When orthorhombic AlB2P2As [Imm2, no. 44] (ε_biax = -0.5% in the (100) plane) is calculated with r2SCAN meta-GGA (remark: without LO-TO splitting), the top optical phonon is 718 cm-1. We ran r2SCAN meta-GGA on foordite SnNb2O6 (-2.4% axial strain in the [100] direction) (remark: without LO-TO splitting) and found that its top optical phonon is 893 cm-1. When tetragonal MgCu2Ga [P4/mmm, no. 123] (+1.2% shear deformation between [100] and [001]) is calculated with r2SCAN meta-GGA, the lowest optical phonon at the zone centre (negative if imaginary) is 90.54 cm⁻¹. When orthorhombic AgSn4 [Ccce, no. 68] is calculated with r²SCAN+SOC, the volume is 25.7 Å³/atom.